Computed values

Crystal & Theory & Distance to the closest Ta atom at the transition state for the easiest surface hop [Å] & zTS − z_top(clean) for the lowest-barrier hop [Å] & Bader charge in the transition state (TS) of the easiest hop [e] & Size of the adatom's Hirshfeld spin moment at the activated state of the easiest hop [μB] \\
\hline
a single Ir adatom on Ta(110) under 3% of biaxial compression & r²SCAN+rVV10 & 2.40 & 1.81 & -1.13 & 0.00 \\